{"compound": "amorphous In-Zn oxide (In:Zn = 5:1)", "system": "hydroxyl's H at interstitial H (charge +1)", "method": "LAK on r2SCAN geometries", "remark": "such values missed their lab check, which had only other elements; a learned potential made the glass; some sites include a lasting rearrangement of the glass", "unsigned quadrupolar coupling C_Q of the ²H nucleus, average of 28 sites [MHz]": 0.228, "lowest absolute value of C_Q(²H) across 28 sites [MHz]": 0.134, "largest absolute ²H quadrupole coupling constant C_Q among 28 sites [MHz]": 0.309, "1σ scatter of absolute ²H C_Q values over 28 sites [MHz]": 0.049, "average absolute value of C_Q(²H) across the 6 O–H sites whose O has 2 In and 1 Zn bonded neighbors [MHz]": 0.237, "²H NQCC magnitude abs(C_Q), averaged over the 17 sites where its O is bonded to 3 In [MHz]": 0.221}
{"compound": "amorphous InGaZnO_x (In/Ga/Zn molar ratio 2/1/1)", "system": "hydroxyl's H at interstitial H (charge +1)", "method": "r2SCAN meta-GGA", "remark": "such values missed their lab check, which had only other elements; a learned potential made the glass; some sites aren't minima in HSE06; some sites include a lasting rearrangement of the glass", "unsigned quadrupolar coupling C_Q of the ²H nucleus, average of 33 sites [MHz]": 0.233, "lowest absolute value of C_Q(²H) across 33 sites [MHz]": 0.142, "largest absolute ²H quadrupole coupling constant C_Q among 33 sites [MHz]": 0.299, "1σ scatter of absolute ²H C_Q values over 33 sites [MHz]": 0.048, "average absolute value of C_Q(²H) across the 7 O–H sites whose O has 2 In and 1 Zn bonded neighbors [MHz]": 0.234, "²H NQCC magnitude abs(C_Q), averaged over the 8 sites where its O is bonded to 3 In [MHz]": 0.257}
{"compound": "amorphous InGaZnO_x (In/Ga/Zn molar ratio 4/2/3)", "system": "H on metal at an O vacancy holding two H (charge 0)", "method": "HSE06 on r2SCAN geometries", "remark": "such values missed their lab check, which had only other elements; a learned potential made the glass", "unsigned quadrupolar coupling C_Q of the ²H nucleus, average of 12 sites [MHz]": 0.061, "lowest absolute value of C_Q(²H) across 12 sites [MHz]": 0.034, "largest absolute ²H quadrupole coupling constant C_Q among 12 sites [MHz]": 0.095, "1σ scatter of absolute ²H C_Q values over 12 sites [MHz]": 0.019}
{"compound": "amorphous InGaZnO_x (In/Ga/Zn molar ratio 1/1/2)", "system": "hydroxyl's H at interstitial H (charge +1)", "method": "HSE06 on r2SCAN geometries", "remark": "such values missed their lab check, which had only other elements; a learned potential made the glass; some sites include a lasting rearrangement of the glass", "unsigned quadrupolar coupling C_Q of the ²H nucleus, average of 34 sites [MHz]": 0.238, "lowest absolute value of C_Q(²H) across 34 sites [MHz]": 0.147, "largest absolute ²H quadrupole coupling constant C_Q among 34 sites [MHz]": 0.309, "1σ scatter of absolute ²H C_Q values over 34 sites [MHz]": 0.049, "average absolute value of C_Q(²H) across the 7 O–H sites whose O has 2 In and 1 Zn bonded neighbors [MHz]": 0.249}
{"compound": "amorphous InGaZnO_x (In/Ga/Zn molar ratio 1/4/1)", "system": "H on metal at an O vacancy holding one H (charge +1)", "method": "r2SCAN meta-GGA", "remark": "such values missed their lab check, which had only other elements; a learned potential made the glass; some sites include a lasting rearrangement of the glass", "²H NQCC magnitude abs(C_Q), averaged over the 3 sites where it is bonded to 1 Ga and 1 Zn [MHz]": 0.084, "²H NQCC magnitude abs(C_Q), averaged over the 3 sites where it is bonded to 1 In and 1 Ga [MHz]": 0.068}
{"compound": "amorphous indium gallium oxide with an atomic In:Ga ratio of 2:1", "system": "hydroxyl's H at interstitial H (charge -1; with two electrons trapped on metals)", "method": "LAK on r2SCAN geometries", "remark": "such values missed their lab check, which had only other elements; a learned potential made the glass; most sites may ionize in a larger cell; some sites aren't minima in HSE06; some sites include a lasting rearrangement of the glass; most sites are probably less stable than at charge +1", "²H NQCC magnitude abs(C_Q), averaged over the 14 sites where its O is bonded to 3 In [MHz]": 0.234, "average absolute value of C_Q(²H) across the 4 O–H sites whose O has 1 In and 1 Ga bonded neighbors [MHz]": 0.245}
{"compound": "amorphous indium gallium oxide with an atomic In:Ga ratio of 1:5", "system": "hydroxyl's H at an O vacancy holding two H (charge +2)", "method": "LAK on r2SCAN geometries", "remark": "such values missed their lab check, which had only other elements; a learned potential made the glass; some sites include a lasting rearrangement of the glass", "unsigned quadrupolar coupling C_Q of the ²H nucleus, average of 9 sites [MHz]": 0.216, "lowest absolute value of C_Q(²H) across 9 sites [MHz]": 0.163, "largest absolute ²H quadrupole coupling constant C_Q among 9 sites [MHz]": 0.289, "1σ scatter of absolute ²H C_Q values over 9 sites [MHz]": 0.041}
{"compound": "amorphous Ga-Zn oxide (Ga:Zn = 1:1)", "system": "H on metal at interstitial H (charge -1)", "method": "HSE06 on r2SCAN geometries", "remark": "such values missed their lab check, which had only other elements; a learned potential made the glass; some sites aren't minima in HSE06; some sites include a lasting rearrangement of the glass; most sites probably have a lower form", "mean abs(C_Q) of ²H over 19 sites coordinated by 2 Zn [MHz]": 0.061}
{"compound": "amorphous gallium zinc oxide with an atomic Ga:Zn ratio of 5:1", "system": "hydroxyl's H at an O vacancy holding two H (charge +2)", "method": "LAK on r2SCAN geometries", "remark": "such values missed their lab check, which had only other elements; a learned potential made the glass", "unsigned quadrupolar coupling C_Q of the ²H nucleus, average of 8 sites [MHz]": 0.209, "lowest absolute value of C_Q(²H) across 8 sites [MHz]": 0.070, "largest absolute ²H quadrupole coupling constant C_Q among 8 sites [MHz]": 0.275, "1σ scatter of absolute ²H C_Q values over 8 sites [MHz]": 0.069}
{"compound": "amorphous gallium zinc oxide with an atomic Ga:Zn ratio of 1:5", "system": "H on metal at an O vacancy holding one H (charge +1)", "method": "HSE06 on r2SCAN geometries", "remark": "such values missed their lab check, which had only other elements; a learned potential made the glass; some sites include a lasting rearrangement of the glass", "mean abs(C_Q) of ²H over 4 sites coordinated by 3 Zn [MHz]": 0.046}
{"compound": "amorphous InGaZnO_x (In/Ga/Zn molar ratio 2/1/3)", "system": "hydroxyl's H at interstitial H (charge +1)", "method": "r2SCAN meta-GGA", "remark": "such values missed their lab check, which had only other elements; a learned potential made the glass; some sites include a lasting rearrangement of the glass", "size of the quadrupole coupling C_Q of ²H (mean over the 5 sites where its O is bonded to 1 In, 1 Ga and 1 Zn) [MHz]": 0.248, "average absolute value of C_Q(²H) across the 5 O–H sites whose O has 1 In and 2 Zn bonded neighbors [MHz]": 0.202, "²H NQCC magnitude abs(C_Q), averaged over the 5 sites where its O is bonded to 3 Zn [MHz]": 0.229}